Calculated properties

DD-RSH-CAM gives vanadium (V, which isn't a vacancy) on Zn's site in MgZnSe2 (space group P-4m2) (an ordered alloy) (remark: this method missed its lab check) a highest stable defect charge state of 1 e and a lowest value of q among the stable charge states of 0.00 e.